Calculations on Mo on Si's site in diamond cubic Si (space group Fd-3m) (charge -1, spin 1/2, about D2d symmetry, nucleus: Si with 4 Si at 2.35 to 2.36 Å, 7.71 Å from the atom with the most spin, mean of 4 alike) with DD-PBE0 on HSE06 geometries yield a net spin on the atom (in its Voronoi cell) of 0.002 electrons.

With DD-PBE0 on HSE06 geometries, we obtain for the point defect S_O in monoclinic hafnium oxide (charge +3, spin 1/2, on the O site with 3 Hf at a mean 2.08 Å, about C1 symmetry, nucleus: Hf with 7 O at 2.09 to 2.25 Å and 1 S at 2.61 Å, 2.61 Å from the atom with the most spin) (remark: this charge is never the stable one) a net spin on the atom (in its Voronoi cell) of 0.003 electrons.

Calculations on the F_C–v_Si center in 4H-silicon carbide (space group P6₃mc, No. 186) (4H polytype, charge -2, spin 1/2, on the hexagonal site of Si and the quasi-cubic site of C, about C1 symmetry, nucleus: F with 1 Si at 1.63 Å, part of the defect, 2.75 Å from the atom with the most spin) with r2SCAN on HSE06 geometries yield a net spin on the atom (in its Voronoi cell) of 0.012 electrons.

With DD-PBE0 on HSE06 geometries, we obtain for interstitial Pt in α-quartz SiO2 (space group P3221) (charge +1, spin 1/2, about C2 symmetry, nucleus: Si with 4 O at 1.60 to 1.64 Å, 3.28 Å from the atom with the most spin, mean of 2 alike) a net spin on the atom (in its Voronoi cell) of -0.001 electrons.